molybdenum adatom on tungsten (100) | r2SCAN+rVV10 (remark: the slab's magnetism may be an artefact) | distance to the nearest W atom (at its lowest site): 2.54 Å | height above the clean surface's outermost atom (at its lowest site): 1.43 Å | Bader charge (at its lowest site): -0.31 e | magnitude of its Hirshfeld spin moment (at its lowest site): 0.01 μB